First-principles data

DD-r2SCAN gives Ni replacing Ti in rutile titania (P4$_2$/mnm) (net spin 2 μB at charge +2 and 1 μB at charge +1) (remark: the same atoms are lower as another defect; the spin is unsure; one charge is never the lowest (negative U); depends on the cell's size; such values missed their lab check) a ħω_eff, charge state q = +2, along the +2/+1 configuration coordinate of 28 meV, a reorganization energy in charge state +1, from the optimized geometry of charge state +2 of 1.06 eV, a Huang–Rhys S of the final charge state +1 after a vertical transition at the geometry of charge state +2 of 30, a ħω_eff, charge state q = +1, along the +2/+1 configuration coordinate of 30 meV and a free-to-bound emission linewidth at 0 K (electron capture in charge state +2) of 0.48 eV.
LC-ωPBE-D3(BJ)/SMD//B3LYP-D4 predicts that the aqueous cleavage of the Si-Ge bond of SiH-Ge at a corner of a ten-atom cage cut from silicon and capped with H, as on a (111) face, with Si elsewhere (a cluster model of SiGe) by F⁻ (3 further explicit waters, etchant at 1 mol/L, associative path) (remark: this method missed its lab check) has a free energy of the pre-reaction complex with respect to the isolated reactants at 25 °C of 31.2 kJ mol⁻¹, a ΔG‡(TS1) vs. separated reactants (Si–F formation, 25 °C) of 65.3 kJ mol⁻¹, a ΔG of the first intermediate (adduct) vs. separated reactants at 25 °C of 60.0 kJ mol⁻¹, a ΔG(IM2) relative to isolated reactants (bond cleaved, new group on central atom, T = 25 °C) of 97.2 kJ mol⁻¹, a free energy of the third intermediate, with the bond cleaved and a new group attached to the centre, with respect to the isolated reactants at 25 °C of 109.9 kJ mol⁻¹ and a relative Gibbs energy of TS4 (hydrogen transfer, 25 °C, separated reactants taken as zero) of 113.9 kJ mol⁻¹.
DFT (r2SCAN) gives Pd replacing Al in Al$_8$SbAs$_7$ (F-43m) (an ordered alloy, on the 16e site with 3 As + 1 Sb neighbours at a mean 2.49 Å) (remark: the spin is unsure) an unpaired electron count at charge +1 of 0.0, an unpaired electron count at charge -2 of 1 and a m$_{loc}$(Pd), q = -2, PAW-sphere projection of 0.28 μB.
DD-PBE0 on HSE06 geometries predicts that Ru replacing Sn in rutile stannic oxide (P4$_2$/mnm) (charge 0, spin 1, about D2h symmetry, nucleus: Ru with 6 O at 1.98 to 2.01 Å, part of the defect and with the most spin) has a Voronoi atomic spin population ρ of 1.562 electrons.
hybrid DFT (HSE06) gives In in place of Al close to the boundary between an amorphous Al$_2$O$_3$ film and the underlying bixbyite-structure In$_2$O$_3$(001) (5.7 Å into the amorphous Al2O3 from interface 1, at a site bonded to 6 O) (remark: one site in one model) a net spin polarization N↑ − N↓ in charge state 0 of 0.00 μB, a nearest-neighbour distance of the In atom (In–O), q = 0 of 1.955 Å and an atomic charge of In in the intrinsic atomic orbital basis, charge state 0 of 1.29 e.
r2SCAN on HSE06 geometries predicts that Ni in an interstitial position in α-aluminum oxide (R-3c) (charge +1, spin 1/2, about Ci symmetry, nucleus: Ni with 6 O at 2.01 to 2.13 Å and 2 Al at 2.18 Å, part of the defect and with the most spin) (remark: transition-metal guests' couplings missed their lab check; the orbital term is left out, and may be large) has a ⁶¹Ni anisotropic hyperfine interaction constant b (A$_∥$ = a + 2b) of 88.1 MHz.
r2SCAN+rVV10 gives the etch step (*O)3SiH + H2O(g) → (*O)2SiH(OH) + *OH (H2O breaking the Si-O back bond) on (101) face of α-cristobalite SiO$_2$ carrying 4.9 Si–H per nm² (1.63 nm² cell) a ΔZPE‡ (relative to the adsorbed state) of -0.07 eV, a change in zero-point energy from the separated reactants to the transition state of -0.01 eV, a zero-point energy correction to the adsorption energy prior to reaction of 0.07 eV and a vibrational zero-point correction to the product energy with respect to the infinitely separated reactants of 0.08 eV.
rev-vdW-DF2 gives an ordered monolayer of the carboxylic acid C13H26O2 (R-COOH → RCOO* + H*, R = dodecyl, H* on a surface anion) on bare RuO$_2$(110) surface (5.1 molecules per nm², 2 per cell) (remark: this kind of calculation missed its lab check; r2SCAN+rVV10's magnetism here may be an artefact; such tilts were far too large; not every molecule is bonded to the surface; protons moved, so the layer isn't quite the equation's product; without spin, though the layer may be magnetic) a mean polar angle of the tail axes w.r.t. the surface normal of 26.5 deg.
r2SCAN+rVV10 gives the etch step (*N)2(*NH)SiF + HF(g) + H2O(g) → (*N)2SiF2···*NH2 + H2O(g) (HF adding across the Si-N back bond (to *NH), with H2O as the proton's relay; biaxially strained by -2%) on β-Si3N4(0001) with 6.0 NH2 and 6.0 NH per nm² (1.44 nm² cell) (remark: other bonds change too) a position of the slab's highest occupied electronic level after the step and loss of any gaseous product (vacuum level set to zero) of -4.43 eV, a lowest unoccupied energy level of the slab relative to vacuum after the reaction step and removal of any gaseous product of -0.69 eV and a change in outward dipole moment per cell after the reaction step and removal of any gaseous product, relative to the surface before the step of -0.07 e Å.
r2SCAN with a full core hole gives an O atom (of a hydroxyl; neighbours Zn at 1.93 Å (which has 5 O), In at 2.10 Å (6 O); H at 0.973 Å; 0.97 Å from the defect) at interstitial H (charge +1; as a hydroxyl; nearest metals Zn at 2.6 Å, Ga at 2.8 Å, In at 2.8 Å, In at 2.8 Å and Ga at 2.9 Å) in a-In–Ga–Zn–O with cation ratio In:Ga:Zn = 2:1:3 (1 eV broadening, energy scale calibrated to ZnO's measured peak) (remark: not checked against measurements; a learned potential made the glass; includes a lasting rearrangement of the glass) an O K-edge absorption cross section at the 1st of 2 peaks of 0.57 Mb and a σ$_{peak}$ (O K-edge, 2nd of 2 peaks) of 1.34 Mb.
HISS gives a defect pair of N replacing O and a Ga-site vacancy in β-gallium(III) oxide (C2/m) (on the Ga site with 4 O neighbours at a mean 1.84 Å and the O site with 3 Ga neighbours at a mean 1.87 Å, net spin 1 μB at charge -1 and 0 μB at charge -2, in a metastable form at charge -1) (remark: one charge is never the lowest (negative U); such values missed their lab check) a reorganization energy in charge state -1, from the optimized geometry of charge state -2 of 1.75 eV, a Huang–Rhys S of the final charge state -1 after a vertical transition at the geometry of charge state -2 of 52, a ħω_eff, charge state q = -1, along the -1/-2 configuration coordinate of 30 meV, a reorganization energy in charge state -2, from the optimized geometry of charge state -1 of 1.90 eV, a Huang–Rhys S of the final charge state -2 after a vertical transition at the geometry of charge state -1 of 49 and a ħω_eff, charge state q = -2, along the -1/-2 configuration coordinate of 36 meV.
DFT (r2SCAN) gives a defect pair of As replacing Ge and As replacing Ge in argutite (germania) (in its lowest form at each charge) (remark: the pair may not be bound; not checked against measurements) a lowest principal elastic dipole moment at charge +2 and E$_F$ = E$_v$ (positive sign: defect expands the lattice) of -3.3 eV, a second-largest principal value of the elastic dipole tensor P$_{ij}$ at q = +2 with the Fermi level at the valence band edge (positive sign for expansion) of -0.3 eV and a most positive principal value of the elastic dipole tensor for charge state +2, Fermi level pinned at the VBM (positive for an expansive defect) of 0.3 eV.